We ran PET-OMat-S (machine-learned potential) on Nb5Mn4Ru (space group P4/mmm, no. 123) (+2% biaxial strain in the (001) plane) and found that its V/N is 15.2 Å³/atom.

We ran r²SCAN on CaPdSi (space group P21/c) and found that its V/N is 19.6 Å³/atom.

When Ca5Au4Cd (space group P4/mmm, no. 123) is calculated with rSCAN (remark: doubtful), the electronic density of states near the Fermi level (within about 0.2 eV) is 0.636 states/eV per atom.

We ran LDA on Nb2ZrGeO8 (space group I-42m, no. 121) (remark: doubtful: it includes the strain energy of another functional's geometry) and found that its formation energy is -2.87 eV per atom.

When GaAl5P4Sb2 (space group Cm, no. 8) is calculated with PET-OMAD-S+D3(BJ) (machine-learned potential), the formation energy is -0.29 eV per atom.

When CaTlO6I (space group P312, no. 149) is calculated with MACE-MPA-0 (machine-learned potential), the B0 is 74 GPa.

We ran r2SCAN+D3(BJ) on Li2TeCl6 (space group P-31m, no. 162) (+1.5% uniaxial strain along [1-100]) and found that its V/N is 22.9 Å³/atom.

We ran rev-vdW-DF2 on NbVI6 (space group P-31m) (-1.5% uniaxial strain along [11-20]) (remark: doubtful: the cell isn't fully relaxed) and found that its magnetic moment per atom is 0.37 Bohr magnetons per atom.

We ran LAK on RbAgC2N2 (space group R-3m, no. 166) (remark: doubtful: it includes the strain energy of another functional's geometry) and found that its formation energy is -0.15 eV per atom.

We ran B3LYP on Rb2NaFeBr6 (space group Immm, no. 71) (spins parallel) and found that its magnetic moment per atom is 0.50 Bohr magnetons per atom.

When YLu2Hg3 (space group P4/mmm, no. 123) is calculated with LAK, the electronic density of states near the Fermi level (within about 0.2 eV) is 0.620 states/eV per atom.

When OsIn2 (space group Fddd) is calculated with HSE, the calculated Eg is 0.50 eV.

We ran evGW0@r2SCAN on SrPbPCl (space group Pmm2, no. 25) and found that its calculated direct gap Eg,dir is 2.336 eV and its median of the energy distribution of optical transitions is 5.124 eV.

When CSe2 (space group C2/c, no. 15) is calculated with HSE06+D3(BJ), the calculated Eg is 2.54 eV.

We ran PET-OMat-S (machine-learned potential) on CrIr5As (space group P4/mmm, no. 123) and found that its B0 is 238 GPa.

When BaAuZn2Pb (space group I4mm, no. 107) (on the lattice of BaAuZn2Ge) is calculated with r²SCAN, the B0 is 99 GPa.